formula & space group & method & calculated band-gap energy [eV] \\
\hline
Zr$_3$GeO$_8$ & I$\bar{4}$2m & r2SCAN meta-GGA & 4.60 \\